First-principles data

AlH2(hfac) adsorbed on Rh(111), hfac: hexafluoroacetylacetonate by rev-vdW-DF2 (remark: some starts fell apart, so it may be short-lived) → ΔE_ZPE,ads -0.03 eV, Bader net charge Q_ads -0.02 e, work function change upon adsorption at one adsorbate per 1.57 nm² 0.04 eV, maximum harmonic vibrational wavenumber of the adsorbate 3053 cm-1
PF3 adsorbed on Si-terminated Mo3Si(110) by rev-vdW-DF2 → ΔE_ZPE,ads 0.05 eV, Bader net charge Q_ads -0.21 e, work function change upon adsorption at one adsorbate per 1.35 nm² 0.23 eV, maximum harmonic vibrational wavenumber of the adsorbate 806 cm-1
BHF2 adsorbed on Mo(111) by rev-vdW-DF2 → ΔE_ZPE,ads -0.03 eV, Bader net charge Q_ads -0.82 e, work function change upon adsorption at one adsorbate per 1.2 nm² 0.23 eV, maximum harmonic vibrational wavenumber of the adsorbate 1806 cm-1
Al/Co-terminated CoAl(110) slab with adsorbed Al(iPr-amd)I2, iPr-amd: N,N'-diisopropylacetamidinate by rev-vdW-DF2 (remark: an adsorbate has partly split) → ΔE_ZPE,ads 0 eV, Bader net charge Q_ads 0.23 e, work function change upon adsorption at one adsorbate per 1.6 nm² -1.22 eV, maximum harmonic vibrational wavenumber of the adsorbate 3091 cm-1
SiH3N(C(CH3)(NCH3))(CH3) adsorbed on Ni/Si-terminated NiSi(010) (axes b < a < c) by rev-vdW-DF2 → ΔE_ZPE,ads 0.02 eV, Bader net charge Q_ads -0.28 e, work function change upon adsorption at one adsorbate per 1.16 nm² -1.64 eV, maximum harmonic vibrational wavenumber of the adsorbate 3070 cm-1
BH2OCH(CH2N(CH3)2)(CH3) adsorbed at the (111) facet of Cu by rev-vdW-DF2 → ΔE_ZPE,ads -0.09 eV, Bader net charge Q_ads -0.22 e, work function change upon adsorption at one adsorbate per 0.9 nm² -1.26 eV, maximum harmonic vibrational wavenumber of the adsorbate 3056 cm-1
SiI4 adsorbate on NbSi2(10-12), Si-terminated by rev-vdW-DF2 (remark: some starts fell apart, so it may be short-lived) → ΔE_ZPE,ads 0.01 eV, Bader net charge Q_ads -0.14 e, work function change upon adsorption at one adsorbate per 1.53 nm² -0.35 eV, maximum harmonic vibrational wavenumber of the adsorbate 376 cm-1
cyclic adsorbate cyclo[CH2CH2CH2CH2CHCH] on a Pt(111) slab by rev-vdW-DF2 → ΔE_ZPE,ads 0.02 eV, Bader net charge Q_ads 0.13 e, work function change upon adsorption at one adsorbate per 1.29 nm² -0.81 eV, maximum harmonic vibrational wavenumber of the adsorbate 2994 cm-1
CHCCHCCHCHO on the (0001) surface of ruthenium by rev-vdW-DF2 → ΔE_ZPE,ads -0.01 eV, Bader net charge Q_ads -1.32 e, work function change upon adsorption at one adsorbate per 1.02 nm² -0.54 eV, maximum harmonic vibrational wavenumber of the adsorbate 3033 cm-1
CH3CHCH2 adsorbate on Al3Ti(110), Al-terminated by rev-vdW-DF2 → ΔE_ZPE,ads -0.01 eV, Bader net charge Q_ads -1.43 e, work function change upon adsorption at one adsorbate per 1.4 nm² -0.02 eV, maximum harmonic vibrational wavenumber of the adsorbate 2976 cm-1
adsorbed MoOBr on Si-terminated tetragonal MoSi2(112) by rev-vdW-DF2 → ΔE_ZPE,ads 0.05 eV, Bader net charge Q_ads -0.93 e, work function change upon adsorption at one adsorbate per 1.24 nm² 0.41 eV, maximum harmonic vibrational wavenumber of the adsorbate 609 cm-1
Al(C2H5)2(C5H7O2) at the Al/Ni-terminated NiAl (110) surface, acac: acetylacetonate by rev-vdW-DF2 → ΔE_ZPE,ads -0.02 eV, Bader net charge Q_ads -1.40 e, work function change upon adsorption at one adsorbate per 1.64 nm² -0.38 eV, maximum harmonic vibrational wavenumber of the adsorbate 3022 cm-1